DFT results

Q: What does LDA give for a (110) thin film of MgHfZrAg intermetallic (~9 Å thick, outermost Ag replaced by Zn)?
A: The work function φ is 3.95 eV.

Task: estimate the HSE06 result for Fe2YLaCGe2 (010) (Cm, No. 8) (8.0 Å thin film) (remark: doubtful).
Answer: work function φ 3.69 eV

Task: estimate the r2SCAN result for the (110) surface plane of Fe2CoNi4 intermetallic (I4/mmm, No. 139) (3.5 Å thin film).
Answer: work function φ 4.69 eV

Q: What does LDA give for a neutral selenium-on-arsenic antisite in a sheet of MnAsSe4 (supercell of 36 atoms)?
A: The work function φ is 5.61 eV.

Task: estimate the HSE06 result for Sc5SbSe4 (100) (Immm, No. 71) (11.0 Å thin film).
Answer: work function φ 3.19 eV

Task: estimate the PBEsol+SOC result for L21 InAg2Dy (110) (4.9 Å thin film).
Answer: work function φ 3.39 eV

Q: What does r2SCAN give for the (110) surface of Zr3Pd2In (P4/mmm) (8.9 Å film)?
A: The work function φ is 3.84 eV.

Task: estimate the PBEsol result for the (010) surface plane of TaNbMoP3 (tantalum niobium molybdenum phosphide) (Amm2, No. 38) (6.5 Å thin film) (remark: doubtful: the cells may differ in a second way, such as a distortion that only some of them made, so their differences needn't come from the stated change).
Answer: work function φ 4.37 eV

Task: estimate the HSE06 result for the (001) surface of Mn6Co5Pt (Immm) (12.1 Å film) (remark: doubtful: the cells may be in different spin or electronic states, so their differences needn't come from the stated change).
Answer: work function φ 4.02 eV

Q: What does PBEsol give for the (110) surface plane of Zr3Fe intermetallic (P4/mmm, No. 123) (4.5 Å thin film)?
A: The work function φ is 3.81 eV.

Task: estimate the HSE06 result for beta-RbCO2 (010) (22.6 Å thin film) (remark: doubtful).
Answer: work function φ 3.95 eV

Task: estimate the HSE06 result for the (101) surface plane of Y5Au4Al intermetallic (P4/mmm, No. 123) (3.5 Å thin film).
Answer: work function φ 3.23 eV

Task: estimate the MGGAC result for Hf4CN3 (10-10) (P-3m1, No. 164) (13.6 Å thin film).
Answer: work function φ 3.62 eV

Q: What does r2SCAN give for the (100) surface plane of Cr3Rh4 intermetallic (I4/mmm, No. 139) (5.3 Å thin film) (remark: doubtful: the cells may differ in a second way, such as a distortion that only some of them made, so their differences needn't come from the stated change)?
A: The work function φ is 4.72 eV.

Q: What does BEEF-vdW give for the (110) surface plane of RhCu4Zn5 intermetallic (P4/mmm, No. 123) (8.3 Å thin film)?
A: The work function φ is 4.82 eV.

Q: What does PBEsol give for the (100) surface plane of La2Ni2Sn intermetallic (P4/mbm, No. 127) (11.2 Å thin film)?
A: The work function φ is 2.55 eV.

Q: What does r2SCAN give for the (100) surface plane of Ag3Cu4 intermetallic (I4/mmm, No. 139) (4.2 Å thin film)?
A: The work function φ is 4.14 eV.

Task: estimate the MS0 result for a (10-10) thin film of MgPdGa intermetallic (thickness t ≈ 8 Å (ordered-cell indices)).
Answer: work function φ 4.24 eV

Task: estimate the r2SCAN+rVV10 result for the (10-10) surface plane of MnGe (manganese germanide) (P6/mmm, No. 191) (7.2 Å thin film).
Answer: work function φ 4.48 eV

Task: estimate the PBEsol result for the (001) surface plane of Ca3Ir2Zn3 intermetallic (Cmcm, No. 63) (14.8 Å thin film).
Answer: work function φ 3.89 eV

Q: What does PBEsol give for the (100) surface plane of SrAg4Ge2 (strontium silver germanide) (Cmmm, No. 65) (8.8 Å thin film)?
A: The work function φ is 3.89 eV.

Task: estimate the r2SCAN result for the (100) surface of CuFeSb (P4/nmm) (7.7 Å film).
Answer: work function φ 4.49 eV

Task: estimate the HSE06 result for the (100) surface plane of BaCaLa intermetallic (P4/nmm, No. 129) (9.8 Å thin film).
Answer: work function φ 2.53 eV

Task: estimate the r2SCAN+D3(BJ) result for the (100) surface plane of IrPd2Zn5 intermetallic (I4/mmm, No. 139) (9.7 Å thin film).
Answer: work function φ 4.68 eV